Simulation summary

Q: What does r²SCAN give for Zn on the Nb site in D022 niobium trialuminide (space group I4/mmm) (sublattice concentration 1/9)?
A: The a is 3.858 angstrom, the c is 8.501 angstrom, the ⟨d_NN⟩ (dopant site, 12-fold coordination) is 2.831 angstrom and the lattice volume change on a per-atom basis is 0.341 %.

Q: What does r²SCAN give for Fe substituting for Ir (site 1 of 3) in La2Ir4RhGe3 (space group C222) (1 in 12)?
A: The a is 6.003 angstrom, the unit cell dimension b is 6.000 angstrom, the c is 10.31 angstrom, the ⟨d_NN⟩ (dopant site, 4-fold coordination) is 2.406 angstrom and the lattice volume change on a per-atom basis is -0.629 %.

Q: What does r²SCAN give for AcCN2F (space group P21/m)?
A: The a is 5.453 angstrom, the unit cell dimension b is 4.158 angstrom, the c is 6.684 angstrom, the ρ_calc is 6.482 g/cm3, the mean nearest-neighbour (NN) spacing is 1.736 angstrom and the conventional unit-cell parameter β is 104.7 deg.

Task: estimate the r²SCAN result for Ti on the Cr site in Ga4Cr (space group R-3m) (sublattice concentration 1/5).
Answer: a 8.019 angstrom, c 4.909 angstrom, ⟨d_NN⟩ (dopant site, 8-fold coordination) 2.533 angstrom and lattice volume change on a per-atom basis 3.772 %

Q: What does r²SCAN give for Ni substituting for Pt in Ru6Pt (space group P-3m1) (25% Ni)?
A: The a is 2.707 angstrom, the c is 30.02 angstrom, the ⟨d_NN⟩ (dopant site, 12-fold coordination) is 2.631 angstrom and the lattice volume change on a per-atom basis is -1.104 %.

Task: estimate the r²SCAN result for CuSbSnS4 (space group Imma).
Answer: a 7.511 angstrom, unit cell dimension b 7.676 angstrom and c 10.60 angstrom

Q: What does r²SCAN+D3(BJ) give for Cd on the Al site in AlSBr (space group C2/m) (sublattice concentration 1/12)?
A: The a is 14.00 angstrom, the unit cell dimension b is 3.727 angstrom, the c is 6.778 angstrom, the ⟨d_NN⟩ (dopant site, 4-fold coordination) is 2.567 angstrom and the lattice volume change on a per-atom basis is 0.697 %.

Q: What does r²SCAN give for Ge on the Al site in Al3GaIn2As6 (space group P31m) (sublattice concentration 1/9)?
A: The a is 7.135 angstrom, the c is 6.742 angstrom, the ⟨d_NN⟩ (dopant site, 4-fold coordination) is 2.556 angstrom and the lattice volume change on a per-atom basis is 0.788 %.